Calculated properties

We ran PBE+D3(BJ) on trigonal ZnSiP$_2$(11$\bar{2}$0) [P3m1, trigonal] (slab thickness = 7.5 Å) and found that its E$_{vac}$ − E$_{CBM}$ is 4.69 eV.

We ran GGA-PBE on anosovite-type Ta$_3$N$_5$(001) (slab thickness = 15.5 Å) and found that its E$_{vac}$ − E$_{CBM}$ is 3.57 eV.

When orthorhombic GaAl$_2$As$_3$(100) [Imm2, orthorhombic] (slab thickness = 8.0 Å) is calculated with HSE, the E$_{vac}$ − E$_{CBM}$ is 3.92 eV.

When an ultrathin sheet of rhombohedral Bi$_2$Te$_3$ [R$\bar{3}$m, rhombohedral] (3 layers thick) is calculated with HSE06@PBE, the E$_{vac}$ − E$_{CBM}$ is 4.30 eV. In the lab, Bi2Te3 (R-3m) shows an electron affinity of 5.2 eV.

When β-HgS(110) [F$\bar{4}$3m, cubic] (slab thickness = 10.4 Å) is calculated with GGA-PBE, the E$_{vac}$ − E$_{CBM}$ is 5.08 eV.

We ran HSE on an ultrathin sheet of rhombohedral SnBiSbTe$_4$ [R3m, rhombohedral] (2 layers thick) (remark: doubtful) and found that its E$_{vac}$ − E$_{CBM}$ is 4.27 eV.

We ran r²SCAN on hexagonal Ga$_3$PAs$_2$(10$\bar{1}$0) [P6$_3$mc, hexagonal] (slab thickness = 10.2 Å) and found that its E$_{vac}$ − E$_{CBM}$ is 3.89 eV.

When a sheet of MnPS3 [C2/m] (1 layer) is calculated with rVV10 (remark: not the ground state), the E$_{vac}$ − E$_{CBM}$ is 5.33 eV.

We ran HSE06@PBE on the (110) surface of HfPtSi [F-43m] (10.8 Å film) (remark: doubtful: the step to a band edge, which was taken from another method's bands, may not hold here) and found that its E$_{vac}$ − E$_{CBM}$ is 3.86 eV.

We ran PBEsol+U on an ultrathin sheet of MnSb$_2$F$_{12}$ and found that its E$_{vac}$ − E$_{CBM}$ is 5.91 eV.

When the (010) surface of SnGe3Se2Te2 [Cm] (4.1 Å film) is calculated with GGA-PBEsol, the E$_{vac}$ − E$_{CBM}$ is 3.95 eV.

We ran HSE on an ultrathin sheet of 6H-CdI$_2$ [P$\bar{3}$m1, trigonal] (4 layers thick) and found that its E$_{vac}$ − E$_{CBM}$ is 3.75 eV.

We ran GGA-PBEsol on monoclinic ScAlO$_3$(100) [C2/m, monoclinic] (slab thickness = 12.3 Å) and found that its E$_{vac}$ − E$_{CBM}$ is 2.28 eV.

We ran B3LYP on an ultrathin sheet of monoclinic BiSbN$_2$F$_2$ [C2/c, monoclinic] (2 layers thick) and found that its E$_{vac}$ − E$_{CBM}$ is 4.18 eV.

We ran rSCAN on a sheet of Tl2O and found that its E$_{vac}$ − E$_{CBM}$ is 3.83 eV.

When the (010) surface of CdSbS2Br [C2/m] (7.8 Å film) is calculated with WC, the E$_{vac}$ − E$_{CBM}$ is 4.24 eV.

When rhombohedral Hg$_2$AsI(11$\bar{2}$0) [R3m, rhombohedral] (slab thickness = 6.7 Å) is calculated with LDA, the E$_{vac}$ − E$_{CBM}$ is 4.17 eV.

When zinc-blende TiC(110) [F$\bar{4}$3m, cubic] (slab thickness = 11.6 Å) is calculated with HSE, the E$_{vac}$ − E$_{CBM}$ is 3.08 eV.

When an ultrathin sheet of 4H-SnS$_2$ (2 layers thick) is calculated with HSE06@PBE, the E$_{vac}$ − E$_{CBM}$ is 5.05 eV. Experimentally, SnS2 (P-3m1) has an electron affinity of 4.16 eV (single crystal, 300 K, slight surface contamination, possible band bending, XPS and IPES).

When the (110) surface of rock-salt LiCl [Fm-3m] (14.3 Å film) is calculated with HSE06@PBE, the E$_{vac}$ − E$_{CBM}$ is 1.32 eV.

We ran HSE06@PBE on trigonal CdZnS$_2$(11$\bar{2}$0) [P3m1, trigonal] (slab thickness = 6.0 Å) and found that its E$_{vac}$ − E$_{CBM}$ is 3.66 eV.

When rock-salt MgSe(110) (slab thickness = 9.7 Å) is calculated with GGA-PBE, the E$_{vac}$ − E$_{CBM}$ is 4.05 eV.

When the (100) surface of GaAlN2 [Pmn21] (4.8 Å film) is calculated with GGA-PBE, the E$_{vac}$ − E$_{CBM}$ is 3.88 eV.

When the (001) surface of rock-salt ZnO [Fm-3m] (6.5 Å film) is calculated with HSE06@PBE, the E$_{vac}$ − E$_{CBM}$ is 4.22 eV. In the lab, ZnO (P63mc) shows an electron affinity of 4.35 eV (approximate).